## clean monoclinic HfO₂(001) slab, surface Hf atom (bonded to 6 O, and to F of the adsorbate; 1.0 Å below the adsorbate-free surface's top heavy atom; one of 2 alike) beside intact adsorbed MoF6, coverage = 0.95/nm2
HSE06 ΔSCF on r2SCAN+rVV10 geometries results
remark: its lab check passed, but had no case like this; the surface is metastable, as it has a lower form; partly dissociated, with a bond stretched by over 18%; its calibration, in a metal, may not carry over; at best metastable, as a reacted form is lower; a bond of the surface opens; less sure for a transition metal in a compound
Hf 4f7/2 core ionization energy (relative to the vacuum level of the surface with no adsorbate, calibrated using one experimental peak): 22.11 eV